Computed values

DFT-PBEsol run on orthorhombic C3Ta2Ti in Immm, #71 (remark: without LO-TO splitting) finished: ω_max(Γ) = 682 cm⁻¹
r²SCAN+SOC run on orthorhombic Cu2HfRb2S4 in C222, #21, +1.5% [001] uniaxial strain finished: average volume per atom = 24 Å3/atom
rVV10 run on rhombohedral BrClILa in R3m, #160 (remark: without LO-TO splitting) finished: ω_max(Γ) = 265 cm⁻¹
M08-HX run on KRb3Cl4F4 in Amm2, +3.6% shear strain between [001] and [100] finished: calculated band gap = 7.8 eV